DFT results

GaZn3Au4Ba2 (P-4m2, no. 115), (001) plane strained biaxially by +1.5% by DFT-PBEsol -> density of states within about 0.2 eV of the Fermi level 0.419 states/eV per atom, mean in-plane stress, positive in tension 0.494 GPa
LaCoGa6 (P4/mmm) by vdW-DF-cx -> density of states within about 0.2 eV of the Fermi level 0.415 states/eV per atom